Simulation summary

At the transition-state theory on HSE06-D3(BJ)//r2SCAN+rVV10 level, butanethiol adsorbed on α-cristobalite SiO2(101) surface with a single-silanol density of 4.9 nm⁻² (1.63 nm² cell) (remark: not checked against measurements) shows an Arrhenius parameter Ea of molecular desorption at 250 °C of 0.65 eV, a log10 of the molecular desorption rate constant in s⁻¹ at 150 °C of 9.7, a log10 of the molecular desorption rate constant in s⁻¹ at 250 °C of 11.2, a log10 of the molecular desorption rate constant in s⁻¹ at 350 °C of 12.2 and a log10 of the molecular desorption rate constant in s⁻¹ at 450 °C of 12.9.